Simulation summary

Compound; Symmetry; Case; Theory; Remark; Result
Cu2AsSe2S(010); No. 36; 11.0-Å-thick slab; r²SCAN; -; "average nearest-neighbour interatomic distance 2.268 Å; slab thickness d between the centres of the outermost atoms 9.023 Å; closest atom–atom distance 2.197 Å"
Ni5Nb; No. 216; Mo_{Nb} defect, substituted fraction x = 1/4; r2SCAN+rVV10; -; DOS within ~0.4 eV of EF 0.834 states/eV per atom
Co3Fe2(0001); No. 166; 8.1-Å-thick slab; EAM (force field); -; surface energy 2.3 J m⁻²
ordered PtSe1.4Te0.6; No. 156; Va_{Pt} (q = 0) defect (site 2 of 5), 45-atom supercell; rev-vdW-DF2; -; DOS within ~0.4 eV of EF 0.346 states/eV per atom
Sc4AsS2; No. 11; Si_{As} defect, substituted fraction x = 1/4; r2SCAN+D3(BJ); -; substitutional energy 1.3 eV
NaZnSeH; R-3m; neutral Se vacancy, 32-atom cell, from the pure elements; PBEsol; -; defect formation enthalpy ΔHf 3.5 eV
ordered Ag3Ga0.5Al0.5; No. 123; Cd_{Ag} defect (next to 8 Ag and 4 Ga), substituted fraction x = 1/24; r2SCAN+D3(BJ); -; substitutional energy 0.0 eV
Al2CS; No. 115; -; r²SCAN; -; "a 3.440 Å; c lattice constant 5.124 Å"
Cu2AgSrSb2(10-10); No. 164; 3.8-Å-thick slab; r2SCAN+SOC; -; DOS within ~0.2 eV of EF 0.449 states/eV per atom
Sn2Pt3S3Se7; P3m1; neutral Se vacancy (site 4 of 7), 45-atom cell; r2SCAN+rVV10; -; "mean outward displacement of first-shell atoms from the defect site -0.006 Å; maximum change in position of a host atom 0.119 Å"
Bi2MgO6(001); No. 136; 4.9-Å-thick slab; HSE06; -; valence band maximum below the vacuum level 7.8 eV
PdTiSi; No. 62; Ge_{Si} defect, substituted fraction x = 1/8; r2SCAN+D3(BJ); -; substitutional energy 0.4 eV
Ni2Co5Fe(100); No. 139; 6.9-Å-thick slab; r2SCAN+rVV10; doubtful: it includes the strain energy of another functional's geometry; surface energy 2.8 J m⁻²
Al4Ni3Pt(100); No. 139; 8.2-Å-thick slab; PBEsol; -; surface energy 1.6 J m⁻²
Rh3Ir3Mo2; No. 187; -; HSE06; -; DOS within ~0.4 eV of EF 0.577 states/eV per atom
SnTi4PN2(11-20); No. 187; 7.8-Å-thick slab; PBEsol; -; WF 3.7 eV
GaMg2(10-10); No. 189; 13.4-Å-thick slab; PBEsol; -; WF 3.9 eV
VOF3; No. 14; atomically thin sheet, thickness of 2 layers; HSE06+D3(BJ); -; calculated energy band gap 5.5 eV
RbCs2AsF6(110); No. 225; 13.3-Å-thick slab; r²SCAN; -; surface energy 0.1 J m⁻²
NiV2S4; C2/m; (001) surface, 10.4 Å film; HSE06; -; DOS within ~0.2 eV of EF 0.461 states/eV per atom
Sb2Se3; No. 14; atomically thin sheet, thickness of 2 layers; r2SCAN+D3(BJ); -; directionally averaged hole effective mass (harmonic mean) 0.436 mₑ
Cs2CaMnF6; Fm-3m; -; DD-r2SCANH; -; "calculated largest eigenvalue gap in the neighborhood of the Fermi level 8.986 eV; calculated highest occupied to lowest unoccupied eigenvalue gap 8.986 eV; largest local spin magnetic moment μ_spin 4.554 Bohr magnetons"
Pt2S2SeTe; No. 10; Va_{Pt} (q = 0) defect (next to 4 S and 2 Se), 24-atom supercell; r²SCAN; -; DOS within ~0.4 eV of EF 0.381 states/eV per atom
Ba4SbBr5(010); No. 12; 4.9-Å-thick slab; HSE06; -; E_vac − E_CBM 2.4 eV